First-principles data

Task: estimate the DFT (r2SCAN) result for tetragonal Ca2 Cu4 P5 Pd2 (I4/mmm).
Answer: absorptive part of the interband relative permittivity at 0.5 eV 34, absorptive part of the interband relative permittivity at 0.75 eV 23, absorptive part of the interband relative permittivity at 1 eV 18, absorptive part of the interband relative permittivity at 1.25 eV 11, absorptive part of the interband relative permittivity at 1.5 eV 7.4 and absorptive part of the interband relative permittivity at 2 eV 9.2

Task: estimate the DFT (r2SCAN) result for tetragonal Ge1 In3 Pt4 Y2 (P-4m2).
Answer: absorptive part of the interband relative permittivity at 0.5 eV 58, absorptive part of the interband relative permittivity at 0.75 eV 56, absorptive part of the interband relative permittivity at 1 eV 36, absorptive part of the interband relative permittivity at 1.25 eV 33, absorptive part of the interband relative permittivity at 1.5 eV 26 and absorptive part of the interband relative permittivity at 2 eV 15

Task: estimate the DFT (r2SCAN) result for tetragonal Ni2 Pd1 Zr1 (P4/mmm).
Answer: absorptive part of the interband relative permittivity at 3 eV 28 and absorptive part of the interband relative permittivity at 5 eV 9.7

Q: What does DFT (r2SCAN) give for tetragonal Au4 Ga1 Sr2 Zn3 (P-4m2)?
A: The absorptive part of the interband relative permittivity at 3 eV is 5.4 and the absorptive part of the interband relative permittivity at 5 eV is 4.8.

Task: estimate the DFT (r2SCAN) result for tetragonal Cu1 Ge1 Ta4 (I422).
Answer: absorptive part of the interband relative permittivity at 0.5 eV 47, absorptive part of the interband relative permittivity at 0.75 eV 40, absorptive part of the interband relative permittivity at 1 eV 29, absorptive part of the interband relative permittivity at 1.25 eV 31, absorptive part of the interband relative permittivity at 1.5 eV 26 and absorptive part of the interband relative permittivity at 2 eV 19

Q: What does DFT (r2SCAN) give for MgPd5Cu2 (I4/mmm)?
A: The absorptive part of the interband relative permittivity at 3 eV is 10 and the absorptive part of the interband relative permittivity at 5 eV is 5.8.

Q: What does DFT (r2SCAN) give for hexagonal Rh1 Se2 Zr6 (P-62m)?
A: The absorptive part of the interband relative permittivity at 3 eV is 13 and the absorptive part of the interband relative permittivity at 5 eV is 8.3.

Task: estimate the DFT (r2SCAN) result for Pt2Ge (I4/mmm).
Answer: absorptive part of the interband relative permittivity at 0.5 eV 32, absorptive part of the interband relative permittivity at 0.75 eV 18, absorptive part of the interband relative permittivity at 1 eV 12, absorptive part of the interband relative permittivity at 1.25 eV 14, absorptive part of the interband relative permittivity at 1.5 eV 17 and absorptive part of the interband relative permittivity at 2 eV 15

Q: What does r2SCAN+rVV10 give for monoclinic Ba1 In1 Ni1 (P2$_{1}$/m)?
A: The absorptive part of the interband relative permittivity at 0.5 eV is 51, the absorptive part of the interband relative permittivity at 0.75 eV is 39, the absorptive part of the interband relative permittivity at 1 eV is 25, the absorptive part of the interband relative permittivity at 1.25 eV is 19, the absorptive part of the interband relative permittivity at 1.5 eV is 16 and the absorptive part of the interband relative permittivity at 2 eV is 14.

Q: What does DFT (r2SCAN) give for Ca2MgAu7 (P-4m2)?
A: The absorptive part of the interband relative permittivity at 3 eV is 7.1 and the absorptive part of the interband relative permittivity at 5 eV is 5.2.

Task: estimate the DFT (r2SCAN) result for tetragonal Cu4 Pt5 Zn1 (P4/mmm).
Answer: absorptive part of the interband relative permittivity at 3 eV 13 and absorptive part of the interband relative permittivity at 5 eV 5.2

Task: estimate the DFT (r2SCAN) result for Ca2In3Ge2 (Cmmm).
Answer: absorptive part of the interband relative permittivity at 0.5 eV 75, absorptive part of the interband relative permittivity at 0.75 eV 58, absorptive part of the interband relative permittivity at 1 eV 34, absorptive part of the interband relative permittivity at 1.25 eV 27, absorptive part of the interband relative permittivity at 1.5 eV 22 and absorptive part of the interband relative permittivity at 2 eV 20

Task: estimate the DFT (r2SCAN) result for VRh2Ir (Cmcm).
Answer: absorptive part of the interband relative permittivity at 0.5 eV 53, absorptive part of the interband relative permittivity at 0.75 eV 46, absorptive part of the interband relative permittivity at 1 eV 39, absorptive part of the interband relative permittivity at 1.25 eV 48, absorptive part of the interband relative permittivity at 1.5 eV 56 and absorptive part of the interband relative permittivity at 2 eV 64

Q: What does DFT (r2SCAN) give for orthorhombic Ba1 Ir1 Si1 (Cmce)?
A: The absorptive part of the interband relative permittivity at 3 eV is 7.1 and the absorptive part of the interband relative permittivity at 5 eV is 6.4.

Q: What does DFT (r2SCAN) give for orthorhombic Ga1 Ge1 Mg2 (Amm2)?
A: The absorptive part of the interband relative permittivity at 0.5 eV is 5.2, the absorptive part of the interband relative permittivity at 0.75 eV is 5.7, the absorptive part of the interband relative permittivity at 1 eV is 8.2, the absorptive part of the interband relative permittivity at 1.25 eV is 11, the absorptive part of the interband relative permittivity at 1.5 eV is 10 and the absorptive part of the interband relative permittivity at 2 eV is 16.

Task: estimate the DFT (r2SCAN) result for cubic Ba1 Rh1 Zn3 (Pm-3m).
Answer: absorptive part of the interband relative permittivity at 3 eV 11 and absorptive part of the interband relative permittivity at 5 eV 5.7